{"formula": "Pb2Y2O7", "sg": "Fd-3m", "xc": "DFT-r2SCAN", "strain at the best match to Si(001) that keeps its symmetry [%]": 2.1, "strain at the best simple match to Si(001) that keeps its symmetry [%]": 2.1, "strain at the best simple match to Si(001) [%]": 2.1}
{"formula": "luzonite-type Ga0.75Al0.25As", "xc": "DFT-r2SCAN", "strain at the best match to Si(001) that keeps its symmetry [%]": 4.0, "smallest cell that fits Si(001) within 2% [Å²]": 133, "strain at the best simple match to Si(001) that keeps its symmetry [%]": 3.99, "strain at the best simple match to Si(001) [%]": 4.0}